We ran transition-state theory on optB88-vdW//r2SCAN+rVV10 on the reaction HfCl4 → HfCl3* + Cl* at a full inhibitor layer of diethyl disulfide (bound by Et2S2 → 2 C2H5S*; 2.7 per nm²) on clean Cu(111) (A = 1.48 nm², P = 10 Pa) (remark: not checked against measurements; an unconfirmed saddle; the inhibitors move aside, over an unknown barrier; with estimated vibrations) and found that its log10 of the rate constant from the adsorbed state in s⁻¹ at 250 °C is 5.7.